DFT results

We ran HSE03 on Ca substituting for Ba in Ba2SrMgO (P4/mmm) (1 in 12) and found that its D(E) averaged from about 0.4 eV below to about 0.4 eV above E_F is 0.670 states/eV per atom.
When monoclinic ordered Zr0.75Ti1.25Si (Pm) is calculated with DFT (PBEsol), the D(E) averaged from about 0.4 eV below to about 0.4 eV above E_F is 0.683 states/eV per atom and the ΔH_mix relative to Zr2Si (I4/mcm) and Ti2Si (I4/mcm) is 43.57 meV/atom.
When Hg substituting for Cu in LaCuO3 (R-3c) (1 in 8) is calculated with r2SCAN+SOC, the D(E) averaged from about 0.4 eV below to about 0.4 eV above E_F is 0.250 states/eV per atom.
When neutral Ge on the Si site (Ge_Si) (site 5 of 5) in monoclinic SnSi5CGe5 (Cm) (simulation box of 36 atoms) is calculated with r2SCAN+SOC, the D(E) averaged from about 0.4 eV below to about 0.4 eV above E_F is 0.077 states/eV per atom.
We ran GFN1-xTB (tight binding) on a neutral Si vacancy (site 2 of 2) in NbSi4C5 (I-4m2) (50-atom cell) and found that its D(E) averaged from about 0.4 eV below to about 0.4 eV above E_F is 0.367 states/eV per atom.
When a neutral Sc vacancy (site 1 of 2) in Sc6Ge2PTe3 (C2/m) (36-atom cell) is calculated with DFT (PBEsol), the D(E) averaged from about 0.4 eV below to about 0.4 eV above E_F is 0.302 states/eV per atom.
When a Hf atom occupying an Y lattice site (Hf_Y) in cubic Mg4LaY (F-43m) (1 out of 8) is calculated with MS0, the D(E) averaged from about 0.4 eV below to about 0.4 eV above E_F is 0.957 states/eV per atom.
We ran r2SCAN+SOC on a neutral In-on-Pt antisite (site 2 of 3) in La2Pt4InSi3 (P-4m2) (30-atom cell) and found that its D(E) averaged from about 0.4 eV below to about 0.4 eV above E_F is 0.454 states/eV per atom.
When a C atom occupying a N lattice site (C_N) (site 1 of 2) in triclinic Zr4N3 (P-1) (1 out of 12) is calculated with DFT (PBEsol), the D(E) averaged from about 0.4 eV below to about 0.4 eV above E_F is 0.359 states/eV per atom.
We ran hybrid DFT (HSE06) on the neutral Bi self-interstitial (Bi_i) in tetragonal Sr8ZnBi5 (I-4) (simulation box of 28 atoms) (remark: doubtful: a label or description may not fit the structure that was computed) and found that its D(E) averaged from about 0.4 eV below to about 0.4 eV above E_F is 0.183 states/eV per atom.
When neutral Zr on the Ge site (Zr_Ge) in orthorhombic Zr5Ge2Sb (Fmmm) (simulation box of 32 atoms) is calculated with hybrid DFT (HSE06), the D(E) averaged from about 0.4 eV below to about 0.4 eV above E_F is 0.609 states/eV per atom.
We ran DFT (PBEsol) on Mg substituting for Mn in Mn3Fe2Si3 (P63/mcm) (1 in 12) (remark: doubtful) and found that its D(E) averaged from about 0.4 eV below to about 0.4 eV above E_F is 0.873 states/eV per atom, its degree of spin polarisation around E_F is -0.88 %, its total magnetic moment per cell is 12.26 Bohr magnetons and its maximum site-projected spin moment is 2.780 Bohr magnetons.
When a neutral Zn vacancy (V_Zn) in cubic Pd2NiZn (Fm-3m) (simulation box of 32 atoms) is calculated with DFT (r2SCAN) (remark: doubtful: the run may have ended in a false, metastable or unconverged electronic or spin state), the D(E) averaged from about 0.4 eV below to about 0.4 eV above E_F is 0.785 states/eV per atom, the degree of spin polarisation around E_F is -72.99 %, the total magnetic moment per cell is 8.087 Bohr magnetons and the maximum site-projected spin moment is 0.918 Bohr magnetons.
When the (11-20) surface of NiAs-type CoSb (P63/mmc) (3.8 Å film) is calculated with DFT (r2SCAN), the D(E) averaged from about 0.4 eV below to about 0.4 eV above E_F is 0.814 states/eV per atom, the degree of spin polarisation around E_F is -43.95 % and the maximum site-projected spin moment is 0.968 Bohr magnetons.
We ran DFT (r2SCAN) on cubic YbPd2 (Fd-3m) (remark: doubtful: two programs disagree under PBEsol) and found that its D(E) averaged from about 0.4 eV below to about 0.4 eV above E_F is 0.476 states/eV per atom.
We ran DFT (r2SCAN) on a neutral Ge vacancy (site 6 of 8) in SnGe4 (Cm) (30-atom cell) and found that its D(E) averaged from about 0.4 eV below to about 0.4 eV above E_F is 0.187 states/eV per atom.